{"formula": "tetragonal IrNiCaSi2", "sg": "I-4m2", "xc": "r²SCAN", "density of states at the Fermi level with spin-orbit coupling [per eV per atom]": 0.43, "cohesion energy calculated with SO coupling [eV/atom]": 5.28}
{"formula": "orthorhombic Pt2RhY3", "sg": "Cmmm", "xc": "r²SCAN", "density of states at the Fermi level with spin-orbit coupling [per eV per atom]": 0.50, "cohesion energy calculated with SO coupling [eV/atom]": 5.75}
{"formula": "tetragonal Sn2InSc2", "sg": "P4/mbm", "xc": "r²SCAN", "density of states at the Fermi level with spin-orbit coupling [per eV per atom]": 0.62}
{"formula": "orthorhombic Sc3CBi", "sg": "Cmcm", "xc": "r²SCAN", "density of states at the Fermi level with spin-orbit coupling [per eV per atom]": 0.63}
{"formula": "hexagonal Sn6Mn6Er", "sg": "P6/mmm", "xc": "r²SCAN", "remark": "4f levels left out", "density of states at the Fermi level with spin-orbit coupling [per eV per atom]": 0.52}
{"formula": "tetragonal Au4Sr2Ge3As", "sg": "P-4m2", "xc": "r²SCAN", "density of states at the Fermi level with spin-orbit coupling [per eV per atom]": 0.38}
{"formula": "tetragonal AlNb14Ta", "sg": "P4/mmm", "xc": "r²SCAN", "density of states at the Fermi level with spin-orbit coupling [per eV per atom]": 1.20, "cohesion energy calculated with SO coupling [eV/atom]": 6.30}
{"formula": "hexagonal PbAgEr", "sg": "P-62m", "xc": "r²SCAN", "density of states at the Fermi level with spin-orbit coupling [per eV per atom]": 0.11}
{"formula": "tetragonal AgCu3Ca2Sb4", "sg": "P-4m2", "xc": "r²SCAN", "density of states at the Fermi level with spin-orbit coupling [per eV per atom]": 0.26}
{"formula": "cubic Pb3Sr", "sg": "Pm-3m", "xc": "r²SCAN", "density of states at the Fermi level with spin-orbit coupling [per eV per atom]": 0.42}
{"formula": "tetragonal Pt2VTa", "sg": "P4/mmm", "xc": "r²SCAN", "density of states at the Fermi level with spin-orbit coupling [per eV per atom]": 0.67, "cohesion energy calculated with SO coupling [eV/atom]": 6.28}
{"formula": "tetragonal Bi2Sr4Sb", "sg": "I-42d", "xc": "r2SCAN+rVV10", "density of states at the Fermi level with spin-orbit coupling [per eV per atom]": 0.44}